Q: What does HSE06@PBE give for HfZrO4(010) surface (Pmmn) (3.6 Å thin film)?
A: The calculated VBM–CBM gap is 5.50 eV.

Task: estimate the PBE result for LiAuO (I4/mmm).
Answer: a-axis lattice constant 9.182 Å, length of lattice vector c 3.939 Å, density 8.796 g/cm^3, nearest-neighbor distance averaged over all atoms 2.023 Å and shortest nearest-neighbor distance 1.992 Å

Q: What does PET-MAD-S 1.6 (machine-learned potential) give for NaSbN2 (I-42d)?
A: The ΔHf is 0.06 eV atom⁻¹.

Q: What does optB88-vdW give for the (11-20) surface of ZrNbC2 (R-3m) (9.6 Å film)?
A: The calculated VBM–CBM gap is 0.00 eV.

Task: estimate the PW91 result for NiCu2(001) surface (Immm) (11.2 Å thin film) (remark: doubtful: it includes the strain energy of another functional's geometry).
Answer: surface energy γ 1.62 J/m^2

Experiment gives ZrO2 (phase not stated) a formation enthalpy of -1097 kJ/mol (298 K).
Task: estimate the PBE result for rutile-type ZrO2 (P42/mnm) (remark: doubtful: it includes the strain energy of another functional's geometry).
Answer: ΔHf -3.42 eV atom⁻¹

Q: What does SevenNet-l3i5 (machine-learned potential) give for WMoN (I41md)?
A: The ΔHf is -0.19 eV atom⁻¹.

Q: What does PBE give for N_C in Si4GeC3 (P-43m) (dopant: N, 8.33%)?
A: The DOS within ~0.4 eV of EF is 0.066 states/eV per atom.